Simulation summary

monoclinic ZrO2 in P21/c, Sr on Zr's site next to Ta on Zr's site, charge 0, spin 1/2, about C1 symmetry, nucleus: Zr with 7 O at 2.04 to 2.31 Å, 3.91 Å from the atom with the most spin by r2SCAN on HSE06 geometries (remark: this charge is never the stable one; the sign means little, as η is near 1) -> quadrupolar coupling constant of ⁹¹Zr 23.0 MHz
beta-gallium(III) oxide in #12, (Mg_Ga + In_Ga) complex, charge +1, spin 1, on the Ga site with 6 O at a mean 2.00 Å and the Ga site with 6 O at a mean 2.00 Å, about C1 symmetry, nucleus: In with 6 O at 2.07 to 2.20 Å, part of the defect, 3.66 Å from the atom with the most spin by PBEsol on HSE06 geometries (remark: the isotropic part lacks core polarization) -> ¹¹⁵In isotropic hyperfine constant -9.80 MHz, axial component of the ¹¹⁵In hyperfine tensor, (A∥ − a_iso)/2 0.39 MHz